DFT results

1. MgAg7 in Fm-3m: DFT (r2SCAN) interband ε2 (3 eV) 1.9, interband ε2 (5 eV) 3.9
2. K3Bi2NpTe6 in C2/m: r2SCAN+rVV10 electrons per atom (filled shells, Np 5f) 4.2, band centre from the valence band top (filled shells, Np 5f) -0.35 eV, electrons per atom (filled shells, Te 5s) 1.8, band centre from the valence band top (filled shells, Te 5s) -10.37 eV, electrons per atom (filled shells, Te 5p) 4.7, band centre from the valence band top (filled shells, Te 5p) -1.89 eV
3. Sc2ZrRh4Zn in R-3m: DFT (r2SCAN) field gradient Vzz (Sc) 0.54 ×10²¹ V/m², field gradient's asymmetry (Sc) 0.00, quadrupole coupling size (Sc) 2.88 MHz, highest NQR line (Sc) 0.616 MHz, field gradient Vzz (Zr) 0.96 ×10²¹ V/m², field gradient's asymmetry (Zr) 0.00
4. RbKSiOSeS in P-1: hybrid DFT (HSE06) calculated least direct gap 4.30 eV, calculated band gap with spin-orbit coupling 4.06 eV
5. wurtzite-stannite Cu2CdSiS4: r2SCAN shifted to the HSE06 gap calculated onset above band gap 0.17 eV, onset of direct absorption at 10 per μm 3.80 eV, direct absorption at 589 nm 0.00 per μm, efficiency of an ideal solar cell 0.5 μm thick by direct absorption 11.9 %
6. ZnIn2S4 in P63mc: r2SCAN+rVV10 gap slope with pressure 71.5 meV/GPa, calculated gap slope with log volume -3.53 eV, calculated least direct gap slope with log volume -3.53 eV, hydrostatic bulk modulus 49.4 GPa
7. Y3PdCu2Al3 in P-62m: DFT (r2SCAN) mean Bader charge (Y) 1.59 e, mean Bader charge (Pd) -2.99 e, mean Bader charge (Cu) -1.63 e, mean Bader charge (Al) 0.49 e
8. Pd3Ag2Sb2 in R-3m: DFT (r2SCAN) formation energy -0.26 eV/atom